Computed values

## Na2SnCSiO7 (space group P2_1/m, #11)
MACE-MPA-0 (machine-learned potential) results
atomic volume: 13.9 Å^3/atom